## V_O–2H complex near the HfO2/Si(001) interface, 2.7 Å into the amorphous HfO2 from interface 1, the upper (001) face of Si against HfO2
HSE06 results
remark: one site in one model; a nearby site is lower; a lower state of another sort isn't counted; a lower structure may be missing; not checked against measurements
binding energy against dissociation into 2 free H atoms (positive = bound), with charge +2 conserved: 4.93 eV
E_bind (positive = bound) referenced to 2 H atoms in vacuum, EF = (E_VBM + E_CBM)/2 of Si: 4.93 eV
binding energy of 2 H atoms with respect to free atoms, positive for bound, Fermi level at the Si conduction-band edge: 5.28 eV

## O vacancy with 2 added H atoms near the amorphous Al2O3/amorphous SiO2 interface, 0.5 Å into the amorphous SiO2 from interface 1
HSE06 results
remark: one site in one model; a lower state of another sort isn't counted; the passivant doesn't stay bonded at the defect; includes a wider rearrangement of the stack; an unsure charge correction; not checked against measurements
energy required to remove 2 H as free atoms, with EF at the VBM of amorphous Al2O3: 9.99 eV